Calculated properties

| formula | space group | system | method | γ<sub>surf</sub> [J m⁻²] |
|---|---|---|---|---|
| AlBa<sub>2</sub>SbS<sub>5</sub> | Pnma | (010)-oriented surface | r2SCAN+rVV10 | 0.52 |
| Mo<sub>2</sub>ScO<sub>6</sub> | P4<sub>2</sub>/mnm | (211)-oriented surface | r2SCAN | 1.14 |
| palmierite-type Nb<sub>2</sub>Ba<sub>3</sub>O<sub>8</sub> | R-3m | (01-15)-oriented surface | r2SCAN | 0.63 |
| CaSr<sub>2</sub>P<sub>4</sub> | Fdd2 | (111)-oriented surface | r2SCAN | 0.63 |
| cubic Laves phase Co<sub>2</sub>Hf | - | (111)-oriented surface | r2SCAN | 2.70 |
| Al<sub>5</sub>Ti<sub>3</sub> | Pmmm | (001)-oriented surface | r2SCAN | 1.69 |
| AgBa<sub>2</sub>O<sub>3</sub> | Immm | (001)-oriented surface | r2SCAN | 0.55 |
| Co<sub>3</sub>Fe<sub>13</sub> | P4/mmm | (001)-oriented surface | r2SCAN | 2.64 |